Calculated properties

r2SCAN meta-GGA gives Fe<sub>9</sub>GaGe<sub>2</sub> (space group P6<sub>3</sub>/mmc, No. 194) a bulk modulus K of 145 GPa.
r2SCAN meta-GGA gives GaLi<sub>2</sub> (space group P6/mmm, No. 191) a bulk modulus K of 36 GPa.
r2SCAN meta-GGA predicts that Ti9Ta7N24 (space group R-3) has a bulk modulus K of 256 GPa.
r²SCAN+rVV10 predicts that Be<sub>2</sub>CaTe<sub>2</sub> (space group R-3m, No. 166) has a bulk modulus K of 42 GPa.
DFT-LDA predicts that Zr7WB16 (space group P6/mmm) has a bulk modulus K of 272 GPa.
r2SCAN meta-GGA gives C<sub>5</sub>GaSbTi<sub>6</sub> (space group P3m1, No. 156) a bulk modulus K of 182 GPa.
r²SCAN+rVV10 gives AsCsS<sub>5</sub>Se (space group Pmn2<sub>1</sub>, No. 31) a bulk modulus K of 12 GPa.
r²SCAN+rVV10 gives BaO<sub>6</sub>SrTeZn (space group F-43m, No. 216) a bulk modulus K of 143 GPa.
r2SCAN meta-GGA gives LiCoC4O4 (space group P-43m) a bulk modulus K of 31 GPa.
r2SCAN meta-GGA gives B<sub>4</sub>BiLu<sub>3</sub>O<sub>12</sub> (space group R3, No. 146) a bulk modulus K of 98 GPa.
r²SCAN+rVV10 gives Br<sub>2</sub>Cd<sub>3</sub>Te<sub>2</sub> (space group P-4m2, No. 115) a bulk modulus K of 25 GPa.
r2SCAN meta-GGA gives LaPtSb (space group F-43m, No. 216) a bulk modulus K of 92 GPa.
r2SCAN meta-GGA gives Y6HfTcSi8O28 (space group P1) a bulk modulus K of 114 GPa.
r2SCAN meta-GGA gives IrO<sub>6</sub>Sn<sub>2</sub> (space group Pmma, No. 51) a bulk modulus K of 232 GPa.
r²SCAN+rVV10 predicts that As<sub>2</sub>Mg<sub>2</sub>Sr (space group P-3m1, No. 164) has a bulk modulus K of 53 GPa.
r²SCAN+rVV10 predicts that As<sub>2</sub>Ga<sub>4</sub>S<sub>3</sub> (space group Cmc2<sub>1</sub>, No. 36) has a bulk modulus K of 46 GPa.